Relaxed structures from a DFT study of interstitial Cu at the Al core of the 30° Shockley partial in AlAs (F-43m)

They can include metastable forms and reference structures, such as a clean host or a free molecule. Learned potentials proposed many of the starting structures, and made any amorphous part.

The defect in the perfect supercell (Al288As288Cu, charge -1), relaxed in r2SCAN:
577
Lattice="20.8685 -19.675 0 20.8685 19.675 0 0 0 16.0646" pbc="T T T"
As 20.868 -17.214 0
Al 23.186 -16.395 0
As 16.23 -13.932 0
As 23.184 -13.936 0.001
Al 18.549 -13.114 0
Al 25.503 -13.116 0
As 11.593 -10.654 0.001
As 18.548 -10.655 0
As 25.493 -10.658 0.003
Al 13.912 -9.834 0
Al 20.867 -9.836 0
Al 27.808 -9.836 0.01
As 13.913 -7.376 0
As 20.87 -7.376 0
As 27.82 -7.379 0.004
Al 9.276 -6.555 0
Al 16.232 -6.556 0
As 9.276 -4.097 0
As 16.233 -4.098 0
As 23.19 -4.098 0
As 30.144 -4.091 0.004
Al 4.638 -3.277 0.001
Al 11.595 -3.277 0.001
Al 18.552 -3.278 0.001
Al 25.511 -3.279 -0.001
Al 32.457 -3.261 0.01
As 4.638 -0.818 0
As 11.595 -0.819 0.001
As 18.552 -0.82 0.002
As 25.508 -0.819 0.001
As 32.46 -0.803 0.003
As 39.42 -0.816 0
Al 0 0.002 0
Al 6.957 0.002 0
Al 13.914 0.002 0
Al 20.87 0.003 0.002
Al 27.827 0.002 -0.001
Al 34.781 0.006 0
As 6.956 2.459 0
As 13.914 2.457 -0.002
As 20.869 2.461 0.004
As 27.825 2.462 0.001
As 34.781 2.466 0.001
Al 16.236 3.269 0.014
Al 23.187 3.282 0.002
Al 30.142 3.284 0.001
Al 37.099 3.283 0.001
As 16.24 5.719 0.023
As 23.188 5.741 0.004
As 30.142 5.744 0.001
Al 18.55 6.561 0.007
Al 25.505 6.561 0.003
Al 32.461 6.562 0.001
As 11.585 8.994 0.016
As 18.573 9.019 0.023
As 25.508 9.021 0.003
Al 14 9.778 0.019
Al 20.881 9.84 0.015
Al 27.824 9.841 0.001
As 13.934 12.315 0.016
As 20.873 12.299 -0.002
As 27.826 12.3 0.001
Al 23.188 13.119 0
As 23.19 15.578 0.001
Al 19.708 -16.396 2.008
As 19.707 -13.936 2.008
As 26.669 -13.933 2.006
Al 15.071 -13.114 2.008
Al 22.026 -13.116 2.009
As 15.07 -10.654 2.008
As 22.022 -10.656 2.009
As 28.978 -10.653 2.009
Al 10.434 -9.834 2.009
Al 17.389 -9.835 2.007
Al 24.341 -9.836 2.01
As 10.436 -7.375 2.008
As 17.391 -7.377 2.008
As 24.343 -7.376 2.009
As 31.309 -7.38 1.994
Al 12.754 -6.555 2.008
Al 19.711 -6.556 2.008
Al 26.664 -6.56 2.009
Al 33.632 -6.552 2.01
As 5.799 -4.096 2.009
As 12.755 -4.097 2.009
As 19.711 -4.097 2.009
As 26.667 -4.098 2.008
As 33.617 -4.092 2.009
Al 8.117 -3.275 2.009
Al 15.074 -3.277 2.008
Al 22.03 -3.278 2.008
Al 28.988 -3.274 2.009
Al 35.939 -3.286 2.003
As 1.16 -0.818 2.008
As 8.118 -0.817 2.008
As 15.074 -0.82 2.009
As 22.029 -0.818 2.01
As 28.983 -0.814 2.01
As 35.94 -0.821 2.006
Al 3.478 0.002 2.008
Al 10.437 0.005 2.008
Al 17.395 -0.003 2.014
Al 24.348 0.002 2.009
Al 31.301 0.008 2.01
Al 38.257 -0.001 2.007
As 3.479 2.461 2.008
As 10.438 2.463 2.006
As 17.397 2.451 2.02
As 24.346 2.462 2.011
As 31.301 2.468 2.01
As 38.258 2.46 2.008
Al 5.798 3.283 2.007
Al 12.761 3.281 2.008
Al 19.712 3.281 2.014
Al 26.665 3.282 2.009
Al 33.62 3.283 2.009
As 12.761 5.736 2.006
As 19.712 5.739 2.016
As 26.665 5.742 2.01
As 33.62 5.743 2.009
Al 15.083 6.546 2.027
Al 8.124 6.564 2.003
Al 22.029 6.559 2.015
Al 28.982 6.564 2.009
As 22.039 9.018 2.021
As 28.984 9.023 2.01
Al 10.434 9.829 2.01
Al 17.408 9.835 2.028
Al 24.352 9.839 2.014
As 17.398 12.294 2.006
As 24.349 12.299 2.009
Al 19.713 13.112 2.009
Al 26.666 13.12 2.009
As 19.709 15.575 2.006
Al 22.026 16.396 2.008
As 15.094 9.004 2.072
As 20.868 -17.215 4.016
Al 23.187 -16.394 4.016
As 16.229 -13.935 4.016
As 23.187 -13.935 4.015
Al 18.548 -13.116 4.016
Al 25.508 -13.115 4.014
As 11.594 -10.653 4.016
As 18.545 -10.656 4.016
As 25.502 -10.656 4.016
Al 13.912 -9.834 4.016
Al 20.863 -9.836 4.015
Al 27.823 -9.835 4.015
As 13.913 -7.376 4.016
As 20.867 -7.377 4.016
As 27.827 -7.375 4.014
Al 9.277 -6.554 4.016
Al 16.232 -6.557 4.016
Al 23.186 -6.557 4.016
Al 30.15 -6.561 4.004
As 9.277 -4.096 4.016
As 16.234 -4.099 4.016
As 23.188 -4.097 4.016
As 30.143 -4.099 4.014
As 37.098 -4.101 4.014
Al 4.638 -3.276 4.016
Al 11.596 -3.275 4.016
Al 18.553 -3.278 4.019
Al 25.507 -3.278 4.014
Al 32.461 -3.275 4.016
As 4.639 -0.817 4.016
As 11.596 -0.817 4.016
As 18.553 -0.821 4.023
As 25.506 -0.817 4.017
As 32.46 -0.814 4.017
As 39.417 -0.82 4.015
Al -0.001 0 4.016
Al 6.958 0.005 4.016
Al 13.916 0.002 4.018
Al 20.87 0.002 4.019
Al 27.824 0.004 4.017
Al 34.78 0 4.015
As 6.959 2.463 4.015
As 13.916 2.458 4.018
As 20.87 2.461 4.023
As 27.824 2.464 4.018
As 34.779 2.461 4.016
Al 9.279 3.285 4.015
Al 16.236 3.278 4.027
Al 23.188 3.281 4.021
Al 30.141 3.287 4.016
Al 37.098 3.28 4.016
As 9.278 5.743 4.014
As 16.237 5.733 4.037
As 23.188 5.74 4.023
As 30.142 5.746 4.017
Al 11.6 6.563 4.011
Al 18.553 6.559 4.027
Al 25.505 6.561 4.019
Al 32.461 6.563 4.017
As 11.598 9.021 4.016
As 18.559 9.017 4.037
As 25.509 9.021 4.023
Al 20.873 9.838 4.027
Al 27.826 9.842 4.019
As 13.913 12.295 4.016
As 20.874 12.298 4.018
As 27.828 12.301 4.016
Al 16.231 13.112 4.011
Al 23.189 13.118 4.018
As 23.189 15.578 4.016
Al 18.548 16.393 4.015
Al 13.916 9.838 4.061
Al 19.707 -16.395 6.024
As 19.707 -13.935 6.023
As 26.667 -13.933 6.023
Al 15.07 -13.114 6.024
Al 22.027 -13.115 6.023
As 15.069 -10.655 6.024
As 22.021 -10.656 6.022
As 28.985 -10.652 6.023
Al 10.436 -9.833 6.025
Al 17.388 -9.836 6.024
Al 24.339 -9.836 6.02
As 10.436 -7.374 6.024
As 17.39 -7.377 6.024
As 24.347 -7.376 6.022
As 31.301 -7.375 6.017
Al 12.755 -6.555 6.024
Al 19.709 -6.558 6.024
Al 26.67 -6.556 6.021
Al 33.623 -6.566 6.019
As 5.799 -4.096 6.024
As 12.755 -4.096 6.024
As 19.712 -4.1 6.025
As 26.664 -4.096 6.023
As 33.618 -4.099 6.023
Al 8.117 -3.275 6.024
Al 15.075 -3.278 6.024
Al 22.03 -3.278 6.025
Al 28.985 -3.281 6.022
Al 35.938 -3.282 6.024
As 1.16 -0.819 6.024
As 8.118 -0.816 6.024
As 15.076 -0.822 6.024
As 22.03 -0.819 6.026
As 28.983 -0.818 6.023
As 35.939 -0.82 6.023
Al 3.478 0.002 6.024
Al 10.437 0.006 6.024
Al 17.393 0.005 6.03
Al 24.348 0.001 6.026
Al 31.3 0.01 6.021
Al 38.257 -0.001 6.024
As 3.479 2.462 6.024
As 10.437 2.463 6.024
As 17.391 2.463 6.038
As 24.349 2.46 6.027
As 31.299 2.469 6.023
As 38.257 2.46 6.024
Al 5.799 3.283 6.024
Al 12.757 3.285 6.024
Al 19.71 3.283 6.031
Al 26.666 3.283 6.026
Al 33.62 3.282 6.023
As 12.756 5.742 6.023
As 19.71 5.741 6.037
As 26.666 5.742 6.027
As 33.62 5.742 6.024
Al 8.12 6.564 6.023
Al 15.078 6.566 6.043
Al 22.027 6.561 6.032
Al 28.983 6.564 6.026
As 22.026 9.02 6.038
As 28.987 9.023 6.026
Al 10.444 9.841 6.019
Al 17.388 9.833 6.043
Al 24.344 9.839 6.03
As 17.391 12.296 6.023
As 24.353 12.298 6.024
Al 19.707 13.115 6.024
Al 26.668 13.12 6.024
As 19.709 15.576 6.024
Al 22.026 16.396 6.024
As 15.069 9.022 6.073
As 20.867 -17.215 8.031
Al 23.186 -16.395 8.031
As 16.23 -13.933 8.032
As 23.185 -13.936 8.031
Al 18.548 -13.115 8.031
Al 25.505 -13.116 8.03
As 11.594 -10.653 8.033
As 18.546 -10.656 8.031
As 25.494 -10.657 8.025
Al 13.912 -9.834 8.033
Al 20.865 -9.836 8.031
Al 27.811 -9.835 8.024
As 13.913 -7.376 8.032
As 20.868 -7.377 8.031
As 27.826 -7.375 8.028
Al 9.277 -6.555 8.033
Al 16.232 -6.557 8.033
Al 23.188 -6.557 8.03
Al 30.149 -6.56 8.031
As 9.277 -4.096 8.032
As 16.233 -4.099 8.033
As 23.189 -4.098 8.033
As 30.143 -4.098 8.028
As 37.099 -4.098 8.032
Al 4.638 -3.277 8.032
Al 11.596 -3.275 8.032
Al 18.553 -3.28 8.033
Al 25.509 -3.279 8.033
Al 32.457 -3.264 8.025
As 4.639 -0.817 8.032
As 11.596 -0.818 8.032
As 18.554 -0.823 8.034
As 25.507 -0.818 8.034
As 32.459 -0.805 8.026
As 39.418 -0.819 8.032
Al -0.002 0 8.032
Al 6.958 0.004 8.032
Al 13.917 0 8.03
Al 20.871 0.001 8.035
Al 27.825 0.003 8.031
Al 34.781 0.003 8.031
As 6.958 2.462 8.032
As 13.917 2.455 8.028
As 20.872 2.459 8.037
As 27.825 2.463 8.033
As 34.78 2.464 8.031
Al 9.278 3.284 8.034
Al 16.229 3.298 8.046
Al 23.189 3.281 8.035
Al 30.142 3.286 8.032
Al 37.098 3.282 8.032
As 9.276 5.742 8.032
As 23.19 5.739 8.037
As 30.142 5.745 8.033
Al 11.598 6.564 8.036
Al 18.541 6.567 8.041
Al 25.506 6.561 8.035
Al 32.461 6.562 8.033
As 11.604 9.02 8.014
As 25.511 9.02 8.034
Al 20.852 9.837 8.046
Al 27.827 9.842 8.033
As 13.916 12.289 8.014
As 20.877 12.297 8.028
As 27.828 12.301 8.033
Al 16.23 13.114 8.036
Al 23.191 13.117 8.03
As 23.189 15.577 8.032
Al 18.548 16.394 8.034
As 16.221 5.757 8.062
As 18.531 9.024 8.062
Al 13.934 9.825 8.117
Al 19.709 -16.394 10.04
As 19.707 -13.934 10.039
As 26.663 -13.936 10.039
Al 15.071 -13.114 10.04
Al 22.026 -13.115 10.039
As 15.071 -10.654 10.04
As 22.022 -10.656 10.038
As 28.958 -10.655 10.029
Al 10.434 -9.834 10.041
Al 17.39 -9.835 10.04
Al 24.341 -9.836 10.036
As 10.436 -7.375 10.041
As 17.392 -7.377 10.04
As 24.345 -7.376 10.038
As 31.317 -7.385 10.03
Al 12.754 -6.555 10.04
Al 19.711 -6.557 10.041
Al 26.667 -6.562 10.037
Al 33.635 -6.528 9.996
As 5.799 -4.097 10.04
As 12.755 -4.097 10.04
As 19.712 -4.099 10.042
As 26.669 -4.099 10.039
As 33.612 -4.072 10.029
Al 8.117 -3.276 10.04
Al 15.074 -3.277 10.04
Al 22.031 -3.278 10.042
Al 28.99 -3.276 10.037
Al 35.94 -3.279 10.041
As 1.16 -0.818 10.04
As 8.117 -0.819 10.04
As 15.074 -0.82 10.041
As 22.03 -0.819 10.043
As 28.983 -0.815 10.039
As 35.94 -0.815 10.039
Al 3.478 0.001 10.04
Al 10.436 0.004 10.04
Al 17.394 -0.001 10.04
Al 24.349 0.001 10.043
Al 31.302 0.008 10.037
Al 38.258 0.003 10.04
As 3.477 2.46 10.039
As 10.437 2.461 10.041
As 17.396 2.454 10.04
As 24.348 2.461 10.044
As 31.301 2.468 10.039
As 38.258 2.464 10.04
Al 5.796 3.281 10.039
Al 12.763 3.277 10.035
Al 19.711 3.283 10.044
Al 26.666 3.281 10.042
Al 33.621 3.284 10.04
As 12.769 5.725 10.027
As 19.71 5.74 10.045
As 26.666 5.741 10.043
As 33.621 5.743 10.04
Al 8.117 6.561 10.041
Al 22.026 6.559 10.044
Al 28.983 6.563 10.042
As 22.037 9.018 10.04
As 28.985 9.022 10.042
Al 10.412 9.818 9.997
Al 24.35 9.839 10.04
As 17.411 12.289 10.027
As 24.35 12.299 10.041
Al 19.716 13.111 10.035
Al 26.666 13.119 10.04
As 19.711 15.576 10.041
Al 22.026 16.396 10.04
Al 15.063 6.633 10.066
Al 17.319 9.824 10.066
As 14.979 9.086 10.216
As 20.87 -17.21 12.048
Al 23.188 -16.393 12.048
As 16.23 -13.932 12.048
As 23.184 -13.935 12.047
Al 18.549 -13.114 12.048
Al 25.503 -13.116 12.047
As 11.594 -10.654 12.049
As 18.548 -10.655 12.048
As 25.492 -10.658 12.044
Al 13.912 -9.834 12.049
Al 20.867 -9.836 12.048
Al 27.809 -9.839 12.04
As 13.913 -7.375 12.048
As 20.87 -7.377 12.048
As 27.825 -7.38 12.041
Al 9.275 -6.555 12.049
Al 16.233 -6.556 12.048
Al 23.19 -6.558 12.048
Al 30.144 -6.556 12.027
As 9.276 -4.097 12.048
As 16.233 -4.098 12.049
As 23.19 -4.098 12.049
As 30.148 -4.095 12.041
Al 4.636 -3.279 12.048
Al 11.595 -3.276 12.048
Al 18.552 -3.278 12.05
Al 25.511 -3.28 12.048
Al 32.46 -3.26 12.04
As 4.635 -0.822 12.048
As 11.595 -0.819 12.048
As 25.508 -0.819 12.05
As 32.46 -0.803 12.045
As 39.425 -0.807 12.047
Al 0.004 0.006 12.048
Al 6.953 -0.004 12.048
Al 13.914 0.001 12.049
Al 27.827 0.002 12.049
Al 34.782 0.006 12.047
As 6.949 2.451 12.047
As 13.915 2.456 12.048
As 34.781 2.467 12.048
Al 16.234 3.277 12.043
Al 30.143 3.284 12.049
Al 37.1 3.283 12.048
As 16.238 5.725 12.035
As 30.143 5.744 12.05
Al 11.579 6.519 12.015
Al 32.462 6.562 12.049
As 11.515 8.946 11.976
As 18.566 9.019 12.035
Al 20.873 9.839 12.043
Al 27.824 9.841 12.05
As 20.874 12.298 12.048
As 27.826 12.3 12.049
As 13.956 12.398 11.976
Al 16.265 13.146 12.015
Al 23.188 13.117 12.049
As 23.188 15.577 12.048
As 37.114 -4.073 12.05
As 18.552 -0.82 12.05
Al 20.87 0.003 12.05
As 20.869 2.461 12.053
As 27.825 2.462 12.05
Al 9.266 3.269 12.05
Al 23.187 3.282 12.052
As 9.258 5.719 12.05
As 23.187 5.741 12.053
Al 18.546 6.563 12.055
Al 25.505 6.561 12.051
As 25.508 9.02 12.051
Al 18.558 16.41 12.051
Al 13.717 9.978 12.392
As 31.279 -7.359 14.047
Al 33.663 -6.498 13.985
As 12.764 5.742 14.04
Al 10.393 9.78 13.985
As 17.393 12.288 14.04
Al 19.71 -16.391 14.056
As 19.709 -13.932 14.056
As 26.654 -13.943 14.056
Al 15.071 -13.114 14.057
Al 22.028 -13.114 14.056
As 15.071 -10.654 14.057
As 22.024 -10.655 14.056
As 28.934 -10.67 14.061
Al 10.434 -9.834 14.057
Al 17.39 -9.835 14.056
Al 24.343 -9.837 14.056
As 10.435 -7.375 14.057
As 17.391 -7.376 14.056
As 24.351 -7.377 14.055
Al 12.754 -6.555 14.056
Al 19.711 -6.557 14.056
Al 26.675 -6.56 14.054
As 5.798 -4.097 14.057
As 12.755 -4.097 14.056
As 19.712 -4.098 14.057
As 26.67 -4.099 14.056
As 33.619 -4.046 14.062
Al 8.116 -3.277 14.057
Al 15.074 -3.277 14.057
Al 22.031 -3.278 14.057
Al 28.992 -3.284 14.054
Al 35.949 -3.262 14.055
As 1.159 -0.82 14.056
As 8.117 -0.819 14.056
As 15.075 -0.82 14.057
As 22.029 -0.818 14.058
As 28.986 -0.82 14.056
As 35.944 -0.804 14.056
Al 3.476 -0.001 14.057
Al 10.437 0.003 14.057
Al 17.393 0.003 14.059
Al 24.349 0.001 14.058
Al 31.303 0.007 14.056
Al 38.262 0.007 14.056
As 3.475 2.457 14.056
As 10.438 2.458 14.056
As 17.39 2.46 14.06
As 24.347 2.461 14.059
As 31.301 2.467 14.057
As 38.26 2.467 14.057
Al 5.794 3.276 14.056
Al 12.757 3.286 14.054
Al 19.708 3.283 14.061
Al 26.666 3.282 14.058
Al 33.621 3.283 14.057
As 19.709 5.741 14.062
As 26.665 5.742 14.059
As 33.621 5.743 14.057
Al 8.104 6.547 14.055
Al 15.11 6.52 14.06
Al 22.026 6.562 14.061
Al 28.983 6.562 14.058
As 15.173 8.948 14.098
As 22.029 9.021 14.06
As 28.985 9.022 14.058
Al 17.441 9.817 14.06
Al 24.346 9.839 14.059
As 24.35 12.299 14.057
Al 19.706 13.113 14.054
Al 26.666 13.119 14.057
As 19.713 15.575 14.056
Al 22.028 16.394 14.057
Cu 12.504 10.834 14.503
Al 23.19 -6.558 16.063
Al 30.136 -6.55 16.056
As 37.103 -4.097 16.058
Al 9.276 3.281 16.06
As 9.277 5.737 16.058
Al 11.602 6.543 16.055
Al 16.25 13.117 16.056
Al 18.55 16.397 16.06
